Si(100)-(2×1) slab fully F-capped at the dimers, one F per dimer atom, etch step (*Ge)2SiF2 → the surface without it + SiF2(g) (SiF2 leaving; once the site has reacted with 1 F2; Ge in place of three of the site's Si neighbours), 1.18 nm² cell | HSE06-D3(BJ)//r2SCAN+rVV10 (remark: r2SCAN+rVV10 missed its lab check on barriers; a lower path may exist; no saddle was found) | activation barrier: 2.97 eV | overall barrier (largest rise from any state to a later one, desorption included): 2.97 eV
low-cristobalite SiO2(101) with 4.9 single silanol groups per square nanometre, reaction O-Hf(NEt2)3* + H2O → O-Hf(NEt2)2(OH)* + HNEt2 (co-reactant's ligand exchange; following O-H* + Hf(NEt2)4 → O-Hf(NEt2)3* + HNEt2; the grafted Hf is bonded to one O and one OH of the surface), 1.63 nm² cell | rev-vdW-DF2//r2SCAN+rVV10 (remark: r2SCAN+rVV10 missed its lab check on barriers; a barrierless path may exist; a lower path may exist) | activation barrier (from the adsorbed state): 0.60 eV | transition-state energy (relative to the separated reactants): -0.19 eV | reverse barrier (from the adsorbed products): 0.57 eV | overall barrier (largest rise from any state to a later one, desorption included): 0.65 eV